DFT results

Calculations on the Ta<sub>2</sub>Si(101)/Ca<sub>3</sub>SnO(110) interface with r2SCAN+rVV10 with HSE06 band edges (remark: this method failed a lab check: a barrier's change between two metals on one substrate) yield a Schottky barrier to the conduction band of 0.514 eV and a Schottky barrier to the valence band of -0.273 eV.